DFT results

When rhombohedral In1 La3 S6 in R-3, no. 148 is calculated with r2SCAN+rVV10, the r2SCAN phonon thermal conductivity in the a direction at 300 K from Boltzmann transport theory is 2.72 W m-1 K-1, the κ_lat,b (300 K, BTE, r2SCAN) is 2.72 W m-1 K-1, the κL,c(300 K) from DFT (r2SCAN) + phonon BTE is 1.87 W m-1 K-1, the κ-weighted median phonon MFP (r2SCAN, BTE, 300 K) is 49.3 nm, the Tr(κL)/3 of the isotopically pure material at 300 K (BTE, r2SCAN functional) is 2.44 W m-1 K-1 and the four-phonon contribution to the total scattering rate of heat-carrying phonons at 300 K (BTE, r2SCAN) is 5.4 %.
We ran r2SCAN+U+rVV10 on Mn3(SeO3)4 in P21/c and found that its computed minimum direct energy gap is 0.84 eV.
We ran r2SCAN on cubic Co7 Ge6 Sc4 in Im-3m, no. 229 and found that its site magnetic moment (max.) is 0.88 Bohr magnetons, its saturation magnetisation μ_0M_s is 0.00 T and its Fermi-level spin polarization magnitude is 0.00 %.
We ran r2SCAN on rhombohedral Al3 Ge1 Ni4 in R-3m, no. 166 and found that its B0 is 178 GPa.